When the abstraction reaction Pt(CH3)2(CO)2 + Cl → Pt(CH2)(CH3)(CO)2 + HCl in the gas phase is calculated with transition-state theory with Eckart tunneling on ωB97M-V//ωB97X-D3(BJ) (remark: not checked against measurements; overstated, as the saddle lies below the reactants), the log10 of the reaction probability per collision (100 °C, high-pressure limit) is 0.0, the log10 of the reaction probability per collision (200 °C, high-pressure limit) is -0.2, the log10 of the reaction probability per collision (300 °C, high-pressure limit) is -0.5 and the log10 of the reaction probability per collision (400 °C, high-pressure limit) is -0.7.
When the gas-phase silylation Ti(N(CH3)2)2Cl2 + Si2H6 → Ti(N(CH3)2)2(SiH3)Cl + SiH3Cl is calculated with transition-state theory with Eckart tunneling on ωB97M-V//ωB97X-D3(BJ) (remark: not checked against measurements), the log10 of the reaction probability per collision (100 °C, high-pressure limit) is -30.0, the log10 of the reaction probability per collision (200 °C, high-pressure limit) is -25.1, the log10 of the reaction probability per collision (300 °C, high-pressure limit) is -21.9 and the log10 of the reaction probability per collision (400 °C, high-pressure limit) is -19.6.